{"formula": "K3NaTeSeO8", "sg": "P3m1", "xc": "GGA-PBEsol", "one-third of the trace of the high-frequency dielectric tensor": 2.667, "orientationally averaged refractive index in the long-wavelength limit": 1.633, "birefringence n∥ − n⊥ relative to the optic axis": 0.021}
{"formula": "FeCoB", "sg": "Fmmm, orthorhombic", "case": "C_B defect, 8.33% C", "xc": "GGA-PBE", "density of states within about 0.4 eV of the Fermi energy [states/eV per atom]": 0.866, "spin polarisation near the Fermi level [%]": -33.21, "M_tot per cell [Bohr magnetons]": 35.46, "maximum local spin moment [Bohr magnetons]": 1.987}
{"formula": "MgZnSSe", "sg": "Pmm2", "case": "Br substituting for Se, 1 in 8", "xc": "GGA-PBE", "substitutional energy [eV]": 1.2}
{"formula": "ZrTiGeSi3", "sg": "C2", "case": "(100) surface, 10.9 Å film", "xc": "GGA-PBE", "average nearest-neighbor distance [Å]": 2.558, "film thickness (nucleus to nucleus) [Å]": 9.117, "shortest nearest-neighbor distance [Å]": 2.412}
{"formula": "Mn2Co", "sg": "Fmmm", "case": "(001) surface, 12.0 Å film", "xc": "GGA-PBEsol", "net magnetic moment μ [μB/atom]": 1.6}
{"formula": "Ga2AlP2As", "sg": "P3m1, trigonal", "xc": "PBE+SOC", "directionally averaged hole effective mass (harmonic mean) [m₀]": 0.245}
{"formula": "α-Ga2O3", "sg": "R-3c", "case": "(0001) surface, 11.2 Å film", "xc": "GGA-PBEsol", "electron affinity χ [eV]": 4.1, "experiment": "Ga2O3 (β): electron affinity = 4 eV (bulk)"}
{"formula": "SnF4", "sg": "I4/mmm, tetragonal", "case": "O_F defect (1-fold site), under +0.8% of biaxial strain in the (001) plane, 25% O", "xc": "r2SCAN+D3(BJ)", "remark": "doubtful: differences from other cells or methods may come from unequal k-meshes, smearings or other settings", "maximum local spin moment [Bohr magnetons]": 0.577}
{"formula": "orthorhombic CaCl2", "sg": "Pnnm", "case": "(010) surface, 12.8 Å film", "xc": "r²SCAN", "electron affinity χ [eV]": 2.2}
{"formula": "3R-MoSSe", "sg": "R3m, rhombohedral", "case": "two-dimensional (2D) nanosheet, 4 layers", "xc": "LDA", "remark": "doubtful", "electron affinity χ [eV]": 6.0}
{"formula": "Mo4S5Se3", "sg": "P3m1, trigonal", "case": "Sb_Se defect (site 3 of 3), 1 in 9", "xc": "PBE+D3(BJ)", "remark": "doubtful: the moment doesn't fit the electron count, so bands are partly filled on this k-mesh", "M_tot per cell [Bohr magnetons]": 0.518, "maximum local spin moment [Bohr magnetons]": 0.066}
{"formula": "MnP-type PdSi(001) surface", "case": "9.1 Å film", "xc": "LDA", "calculated energy gap [eV]": 0.0, "experiment": "bulk PdSi (B31, Pnma): band gap = 0 eV (a metal, no gap)"}